Calculated properties

crystal; system; method; remark; (-1/-3) level relative to the valence band maximum [eV]; (-1/-3) level's depth below the conduction band minimum [eV]
α-trisilicon tetranitride; Zr substitutional on Si, on the 6c site with 4 N neighbours at a mean 1.74 Å; r2SCAN with HSE06 band edges; "less sure for a partly filled d or f shell; an unsure finite-size correction; the carriers may be the host's own; a charge may not be stable; the host's gap may be too narrow"; 5.64; 0.50